Simulation summary

| compound | space group | system | theory | remark | mean Fermi velocity [×10⁵ m/s] |
|---|---|---|---|---|---|
| cubic perovskite Cl3CsHg | - | geometry optimized at the r²SCAN level | r2SCAN | without dispersion, so weakly bound layers or chains may lie too far apart; its Fermi surface is small, so slight doping could change this greatly; it has a gap, or nearly one, in some functional, so may be no metal | 3.73 |
| HPd3Tl | No. 221 | geometry optimized at the r²SCAN level | r2SCAN | - | 7.33 |
| TaPd | P4/nmm | r2SCAN structure | r2SCAN | - | 6.01 |
| AlB2-type B2Y | - | geometry optimized at the r²SCAN level | LAK | - | 6.87 |
| YCd3 | Fm-3m | r2SCAN structure | PBEsol | - | 8.56 |
| BiPd2O4 | P-1 | r2SCAN structure, axes a < b < c | PBEsol | it has a gap, or nearly one, in some functional, so may be no metal | 1.97 |
| KNb4O5F | P4/mmm | r2SCAN structure | PBEsol | - | 4.60 |
| HgPPt5 | No. 123 | geometry optimized at the r²SCAN level | HSE06 | - | 7.72 |
| B2 HfRu | No. 221 | geometry optimized at the r²SCAN level | r2SCAN + spin-orbit coupling | - | 8.02 |
| AuBi2La | No. 129 | geometry optimized at the r²SCAN level | r2SCAN + spin-orbit coupling | without dispersion, so weakly bound layers or chains may lie too far apart | 6.51 |
| Y2Ni2Sn | Immm | r2SCAN structure, axes a < b < c | LAK | - | 4.24 |
| Ag2As2Ba | No. 139 | geometry optimized at the r²SCAN level | HSE06 | - | 4.95 |
| Lu5Sn3 | No. 193 | geometry optimized at the r²SCAN level | r2SCAN | - | 3.10 |
| Ni2HfGa | Fm-3m | r2SCAN structure | PBEsol | - | 3.90 |
| BaNi2Si2 | Cmcm | r2SCAN structure, axes b < a < c | r2SCAN + spin-orbit coupling | - | 5.00 |
| LaPPd | No. 194 | geometry optimized at the r²SCAN level | r2SCAN | - | 4.47 |
| CsCl-type AgLi | No. 221 | geometry optimized at the r²SCAN level | PBEsol | - | 11.2 |
| ullmannite-type PdSSb | - | geometry optimized at the r²SCAN level | r2SCAN | - | 4.17 |
| B2GeIr5Mg2 | No. 127 | geometry optimized at the r²SCAN level | r2SCAN | - | 8.23 |
| B19 Mg0.5Cd0.5 | - | r2SCAN-optimized geometry with lattice parameters b < a < c | LAK | - | 12.3 |
| SnYZn | No. 194 | geometry optimized at the r²SCAN level | r2SCAN + spin-orbit coupling | - | 5.43 |
| Al3NiY | No. 62 | r2SCAN-optimized geometry with lattice parameters b < a < c | r2SCAN + spin-orbit coupling | - | 5.14 |
| Hg | No. 166 | geometry optimized at the r²SCAN level | r2SCAN | the lattice has imaginary phonons at 295 K in one or more functionals | 14.4 |
| CaCu5-type YCu5 | P6/mmm | r2SCAN structure | PBEsol | - | 6.58 |
| Cu2ScAl | Fm-3m | r2SCAN structure | LAK | - | 6.69 |
| La4MgIr | F-43m | r2SCAN structure | r2SCAN | - | 1.83 |
| AlC2Ti3 MAX phase | - | geometry optimized at the r²SCAN level | PBEsol | - | 4.23 |
| AgPPd5 | No. 123 | geometry optimized at the r²SCAN level | r2SCAN | - | 6.55 |
| La3InC | Pm-3m | r2SCAN structure | PBEsol | - | 3.46 |
| IrO2 | No. 136 | geometry optimized at the r²SCAN level | LAK | - | 3.69 |
| B2 AgCd | - | geometry optimized at the r²SCAN level | r2SCAN + spin-orbit coupling | the lattice has imaginary phonons at 295 K in one or more functionals | 16.0 |
| rock salt CNb | - | geometry optimized at the r²SCAN level | r2SCAN + spin-orbit coupling | - | 8.58 |